{"formula": "Al2PSb", "sg": "R3m", "xc": "DFT-LDA", "lowest optical phonon at the zone centre (negative if imaginary) [cm⁻¹]": 70.69}
{"formula": "barium calcium titanium oxide BaCaTi2O6", "sg": "P4/mmm", "case": "uniaxial strain ∥ [110]: +1%", "xc": "B3LYP", "computed smallest direct gap [eV]": 3.795}